BEEF-vdW predicts that the Hf-Ta-Al compound HfTaAl (P6_3/mmc, #194) has a bulk modulus K of 146 GPa. LAK predicts that SrZrN2 (strontium zirconium nitride) (I-42d, #122) has a me* of 0.58 mₑ.